DFT results

Q: What does r2SCAN+D3(BJ) give for Hf2TiS5Se (P3m1)?
A: The calculated Eg is 0.3 eV.

Q: What does AM05 give for Ni6ZnPb (P-6m2)?
A: The DOS within ~0.2 eV of EF is 1.172 states/eV per atom, the spin polarisation near the Fermi level is -36.74 % and the largest local magnetic moment (spin contribution) is 0.179 μB.

Q: What does r²SCAN give for Sn4Ge10SiC (P1) (-0.75% biaxial strain in the (001) plane)?
A: The largest C–ligand distance in the first coordination shell is 2.268 angstrom and the strain component in the direction normal to (001) is 0.514 %.

Q: What does GGA-PBEsol give for Fe6IrSi (R-3m)?
A: The incompressibility is 211 GPa.